DFT results

According to PBEsol, Sc2AlN3 [P-3m1] (+2% biaxial strain in the (10-10) plane) has a calculated Eg^dir of 1.691 eV.
According to PBE0@PBE, MoBeO4 [No. 216] has a calculated Eg^dir of 6.766 eV.